Simulation summary

We ran r2SCAN meta-GGA on Y2Ni [Cmc21] and found that its Y 4d orbital occupancy per atom is 2.1, its DOS-weighted average of E − EF over occupied Y 4d states is -1.56 eV, its Ni 3d orbital occupancy per atom is 8.9 and its DOS-weighted average of E − EF over occupied Ni 3d states is -1.97 eV.